1. HgCd2Te2Se [Cmc21], electrons: HSE06 + SOC Seebeck coefficient at 300 K (doping 1e+18 per cm³) -169 μV/K, Seebeck coefficient at 300 K (doping 1e+19 per cm³) -54 μV/K
2. cotunnite HfO2 [Pnma], holes: r2SCAN + SOC Seebeck coefficient at 300 K (doping 1e+18 per cm³) 612 μV/K, Seebeck coefficient at 300 K (doping 1e+19 per cm³) 418 μV/K, Seebeck coefficient at 300 K (doping 1e+20 per cm³) 247 μV/K, Seebeck coefficient at 300 K (doping 1e+21 per cm³) 132 μV/K
3. In(NO₃)₃ (indium nitrate) [No. 9], electron transport: r2SCAN + SOC (remark: The electrons are so heavy that they may hop rather than move in bands, which the calculation assumes) Seebeck coefficient at 300 K (doping 1e+18 per cm³) -749 μV/K, Seebeck coefficient at 300 K (doping 1e+19 per cm³) -550 μV/K, Seebeck coefficient at 300 K (doping 1e+20 per cm³) -351 μV/K, Seebeck coefficient at 300 K (doping 1e+21 per cm³) -145 μV/K
4. CuInSiTe₄ [No. 82], electron transport: r2SCAN + SOC (remark: The undoped crystal's own electrons and holes change the coefficient by 10 μV/K or more up to 10¹⁸ per cm³ at 900 K, and the second set's often at heavier doping and lower temperature too. Those values hang on the gap, and on giving electrons and holes the same relaxation time. r2SCAN usually makes a gap too narrow. HSE06 gives these bands a gap of 1.51 eV) Seebeck coefficient at 300 K (doping 1e+18 per cm³) -524 μV/K, Seebeck coefficient at 300 K (doping 1e+19 per cm³) -328 μV/K, Seebeck coefficient at 300 K (doping 1e+20 per cm³) -152 μV/K, Seebeck coefficient at 300 K (doping 1e+21 per cm³) -51 μV/K
5. 6H-cadmium iodide [No. 164], positive charge carriers (holes): r2SCAN + SOC Seebeck coefficient at 300 K (doping 1e+18 per cm³) 525 μV/K, Seebeck coefficient at 300 K (doping 1e+19 per cm³) 333 μV/K, Seebeck coefficient at 300 K (doping 1e+20 per cm³) 186 μV/K, Seebeck coefficient at 300 K (doping 1e+21 per cm³) 95 μV/K
6. AgInSe₂ (silver indium selenide) [No. 166], electron transport: HSE06 + SOC Seebeck coefficient at 300 K (doping 1e+18 per cm³) -26 μV/K, Seebeck coefficient at 300 K (doping 1e+19 per cm³) -213 μV/K, Seebeck coefficient at 300 K (doping 1e+20 per cm³) -108 μV/K
7. Ba₂HfTe₂S₂ [No. 139], positive charge carriers (holes): r2SCAN + SOC (remark: The undoped crystal's own electrons and holes change the coefficient by 10 μV/K or more up to 10¹⁸ per cm³ at 300 K, up to 10¹⁹ at 600 K and up to 10²⁰ at 900 K, and the second set's often at heavier doping and lower temperature too. Those values, of which some even have their sign reversed, hang on the gap, and on giving electrons and holes the same relaxation time. r2SCAN usually makes a gap too narrow. HSE06 gives these bands a gap of 0.56 eV) Seebeck coefficient at 300 K (doping 1e+18 per cm³) 365 μV/K, Seebeck coefficient at 300 K (doping 1e+19 per cm³) 200 μV/K, Seebeck coefficient at 300 K (doping 1e+20 per cm³) 85 μV/K, Seebeck coefficient at 300 K (doping 1e+21 per cm³) 30 μV/K
8. RbZn₄(BO₃)₃ [No. 13], electron transport: r2SCAN + SOC Seebeck coefficient at 300 K (doping 1e+18 per cm³) -397 μV/K, Seebeck coefficient at 300 K (doping 1e+19 per cm³) -207 μV/K, Seebeck coefficient at 300 K (doping 1e+20 per cm³) -66 μV/K